Computed values

Ba₂Sr₃Pd(100) surface [Immm], 8.8 Å thick film by r2SCAN meta-GGA → density of states N(E) averaged over approximately EF ± 0.2 eV 0.948 states/eV per atom
Fe6SiGe2 [P-62m], (10-10) surface, 22.3 Å film by r2SCAN meta-GGA → density of states N(E) averaged over approximately EF ± 0.2 eV 0.450 states/eV per atom, spin polarization ratio near the Fermi energy -51.12 %, highest spin moment of any atom 2.880 μB
BaSi₂(010) surface [C2/m], 8.3 Å thick film by r2SCAN meta-GGA → density of states N(E) averaged over approximately EF ± 0.2 eV 0.454 states/eV per atom
Co₃Si(100) surface [I4/mmm], 5.3 Å thick film by DFT (PBEsol) → density of states N(E) averaged over approximately EF ± 0.2 eV 1.402 states/eV per atom, spin polarization ratio near the Fermi energy -65.73 %, highest spin moment of any atom 1.752 μB
Au₁₂Ge(001) surface [Im-3], 3.8 Å thick film by HSE06 hybrid DFT (remark: doubtful) → density of states N(E) averaged over approximately EF ± 0.2 eV 0.336 states/eV per atom
Sc5Ag4Al [P4/mmm], (110) surface, 4.8 Å film by HSE06 hybrid DFT → density of states N(E) averaged over approximately EF ± 0.2 eV 0.797 states/eV per atom
MoRu6 [C2/m], (100) surface, 8.4 Å film by optB86b-vdW → density of states N(E) averaged over approximately EF ± 0.2 eV 1.133 states/eV per atom
Sc2MnGe2 [P4/mbm], (100) surface, 13.0 Å film by r2SCAN meta-GGA (remark: not the ground state) → density of states N(E) averaged over approximately EF ± 0.2 eV 0.511 states/eV per atom, spin polarization ratio near the Fermi energy 1.48 %, highest spin moment of any atom 4.207 μB
Hf₅Ru₄Zn [P4/mmm] by rMS-RPBEl → density of states N(E) averaged over approximately EF ± 0.2 eV 0.171 states/eV per atom
CoNi2 [I41/amd], (001) surface, 20.7 Å film by r2SCAN meta-GGA → density of states N(E) averaged over approximately EF ± 0.2 eV 0.912 states/eV per atom, spin polarization ratio near the Fermi energy -68.27 %, highest spin moment of any atom 2.163 μB
Ti₃Sn [I4/mmm] by r²SCAN-L → density of states N(E) averaged over approximately EF ± 0.2 eV 1.130 states/eV per atom, average electron speed at the Fermi level 2.246 10⁵ m/s
CrP₂(100) surface [C2/m], 10.6 Å thick film by r2SCAN meta-GGA → density of states N(E) averaged over approximately EF ± 0.2 eV 0.397 states/eV per atom
SrAu5Zn, (100) film, about 11 Å thick by r2SCAN meta-GGA (remark: doubtful) → density of states N(E) averaged over approximately EF ± 0.2 eV 0.283 states/eV per atom
ordered V₂Ge₀.₅Si₀.₅N(11-20) surface [P-6m2], 7.3 Å thick film by r2SCAN meta-GGA → density of states N(E) averaged over approximately EF ± 0.2 eV 0.776 states/eV per atom
Mo₂AlC [R3m] by OFR2 → density of states N(E) averaged over approximately EF ± 0.2 eV 0.546 states/eV per atom, average electron speed at the Fermi level 4.286 10⁵ m/s
TiZn(101) surface [P4/mmm], 9.0 Å thick film by r2SCAN meta-GGA → density of states N(E) averaged over approximately EF ± 0.2 eV 1.245 states/eV per atom
ordered Hf₀.₂₅Ti₁.₇₅N(010) surface [Imm2], 6.9 Å thick film by r2SCAN meta-GGA → density of states N(E) averaged over approximately EF ± 0.2 eV 0.738 states/eV per atom
Ti₅Ru₆Al(001) surface [Immm], 19.3 Å thick film by HSE12s → density of states N(E) averaged over approximately EF ± 0.2 eV 0.280 states/eV per atom
La₃GaO(110) surface [P4/mmm], 8.0 Å thick film by HSE06 hybrid DFT → density of states N(E) averaged over approximately EF ± 0.2 eV 0.515 states/eV per atom
CuFeSb, (11-20) film, thickness ~8 Å, Au replacing the outermost Cu atoms by r2SCAN meta-GGA → density of states N(E) averaged over approximately EF ± 0.2 eV 0.470 states/eV per atom, spin polarization ratio near the Fermi energy -14.16 %, highest spin moment of any atom 3.087 μB
Y₂Cu₆Al [P-3m1] by r2SCAN meta-GGA → density of states N(E) averaged over approximately EF ± 0.2 eV 0.455 states/eV per atom
Sc₆ZnAl₅(010) surface [Cmmm], 7.1 Å thick film by r2SCAN meta-GGA → density of states N(E) averaged over approximately EF ± 0.2 eV 0.858 states/eV per atom
YbZn₂As₂ [P-3m1] by r²SCAN+SOC → density of states N(E) averaged over approximately EF ± 0.2 eV 2.673 states/eV per atom
TiW₃(110) surface [Fm-3m], 4.4 Å thick film by r2SCAN meta-GGA → density of states N(E) averaged over approximately EF ± 0.2 eV 1.063 states/eV per atom